crystal & symmetry & functional & calculated Eg^dir (G0W0+SOC) [eV] & calculated G0W0+SOC direct–fundamental gap difference [eV] \\
\hline
Mg2SiSe4 & Pnma & G0W0@r2SCAN (with r2SCAN's spin-orbit coupling added) & 3.84 & 0.00 \\
Sr3As4 & Fdd2, No. 43 & G0W0@r2SCAN (with r2SCAN's spin-orbit coupling added) & 1.61 & 0.27 \\
ordered ZnTe0.5S0.5 & I-42d, No. 122 & G0W0@r2SCAN (with r2SCAN's spin-orbit coupling added) & 2.69 & 0.00 \\
Li2ZnSiTe4 & I-42m, No. 121 & G0W0@r2SCAN (with r2SCAN's spin-orbit coupling added) & 2.16 & 0.06 \\